## Cs2NiF4 [I4/mmm]
hybrid DFT (HSE06) results
calculated E_gap: 6.0 eV

## FeI3 [R-3, no. 148]
hybrid DFT (HSE06) results
calculated E_gap: 1.5 eV